r2SCAN predicts that an H atom (of a hydroxyl; nearest O at 0.998 and 1.67 Å; its O has Ga at 1.85 Å (which has 4 O), In at 2.15 Å (3 O)) at interstitial H (charge -1; as a hydroxyl; nearest metals Ga at 2.5 Å, Zn at 2.5 Å, In at 2.7 Å, Zn at 3.0 Å and In at 3.1 Å) in amorphous InGaZnO4 of low density (5.24 g/cm³) (remark: such values missed their lab check, which had only other elements; a learned potential made the glass; it may ionize in a larger cell; metals trap two of the electrons, and in HSE06 such forms are almost never as stable as charge +1; includes a lasting rearrangement of the glass) has a ²H quadrupolar coupling constant (C_Q) of 0.197 MHz and an asymmetry parameter of the nuclear quadrupole interaction of 0.13.